Pt6AuCu5 (Immm)
functional: EAM (force field)
remark: without LO-TO splitting
top optical phonon: 224 cm-1

orthorhombic S1 Se2 Y2 (Immm, No. 71)
functional: DFT-PBEsol
remark: without LO-TO splitting
top optical phonon: 268 cm-1